{"formula": "RbO(011) (Immm)/ZnO(11-20) (P6_3mc) interface", "xc": "r²SCAN+rVV10 with HSE06 band edges", "Ev(film) - Ev(substrate) [eV]": 1.82, "Ec(film) - Ec(substrate) [eV]": 2.79}
{"formula": "Fm-3m Pt(100) on Fm-3m HfN(100)", "xc": "r²SCAN+rVV10", "W_sep [J/m²]": 4.38, "minimum interfacial distance [angstrom]": 2.23, "Φ(film) − Φ(substrate) [eV]": 3.65}
{"formula": "Ibam SiS2(110) on Pm-3m KZnF3(100), fit 2", "xc": "r²SCAN+rVV10 with HSE06 band edges", "Ev(film) - Ev(substrate) [eV]": 0.188, "Ec(film) - Ec(substrate) [eV]": -2.31}
{"formula": "Sc2(SeO3)3", "sg": "P6_3/m", "xc": "DFT (r2SCAN)", "total magnetic moment per atom [μB/atom]": 0.00}